Calculated properties

Compound  Symmetry  Method  Theoretical smallest direct gap [eV]
Ca₂RuH₆  Fm3̄m  DFT-HSE06  3.911